At the HSE06 level, the (110) face of tetragonal intermetallic Nb3W4Mo (P4mm) (9.0 Å slab) shows an average DOS within approximately ±0.2 eV of the Fermi level of 0.542 states/eV per atom.
According to LDA, the (010) surface of SrAgCrTe3 (P21/m) (4.2 Å film) (remark: doubtful: it includes the strain energy of another functional's geometry) has a surface energy γ of 0.5 J/m2.
At the BEEF-vdW level, the (001) face of triclinic CuZn2P2O8 (P-1) (12.3 Å slab) shows an EA of 6.6 eV.
According to AM05, B substituting for N (BN) (site 4 of 8) in trigonal titanium molybdenum chromium nitride (Ti2Mo5CrN8) (P3m1) (dopant: B, 12.5%) has an average DOS within approximately ±0.4 eV of the Fermi level of 0.455 states/eV per atom, a total magnetic moment per cell of 0.001 μ_B and a largest local spin magnetic moment μ_spin of 0.001 μ_B.
According to GW (G0W0 from HSE06), h-BN (P63/mmc) has a calculated band gap Eg of 6.4 eV. Experiment gives BN (P63/mmc) a band gap of 5.96 eV (hexagonal).
According to mBEEF, the (101) face of tetragonal intermetallic Ti5WRu4 (P4/mmm) (9.0 Å slab) (remark: doubtful: it includes the strain energy of another functional's geometry) has a surface energy γ of 3.0 J/m2.
According to r2SCAN, Ge substituting for Al (site 1 of 5) in Ti3Ru8Al5 (I4mm) (1 in 10) has an average DOS within approximately ±0.4 eV of the Fermi level of 0.607 states/eV per atom.
According to r2SCAN, trigonal intermetallic BaSrPd2Zn2 (P-3m1) has an average DOS within approximately ±0.4 eV of the Fermi level of 0.404 states/eV per atom.
According to r2SCAN, the (010) surface of In2Ga2P3As (Cm) (10.1 Å film) has a surface energy γ of 0.6 J/m2.
According to MS1, Ga substituting for Ti (GaTi) in hexagonal titanium selenide (Ti3Se4) (P6_3/m) (dopant: Ga, 16.7%) has an average DOS within approximately ±0.4 eV of the Fermi level of 0.565 states/eV per atom.
At the HSEsol level, Ga substituting for Al in ScNiAl (P31m) (1 in 9) shows an average DOS within approximately ±0.4 eV of the Fermi level of 0.514 states/eV per atom.
At the HSE06 level, a neutral missing C atom (VC) (site 1 of 5) in trigonal Nb2Si3C5 (P3m1) (calculated in a cell of 40 atoms) shows an average DOS within approximately ±0.4 eV of the Fermi level of 0.241 states/eV per atom.